First-principles data

Compound	Case	Theory	Remark	Activation energy (Ea) relative to the adsorbed reactant state [eV]
reaction RhCp(CO)2* → Rh(CO)2* + (Cp)* on Rh(211) precovered with 7.9 O per nm²	A = 1.78 nm²	rev-vdW-DF2	this method missed its lab check on clean surfaces' barriers; the layer rearranges into a higher form than its reference, and a lower one may exist; an adsorbate's ring lies on the surface, and has nearly left its metal	0.60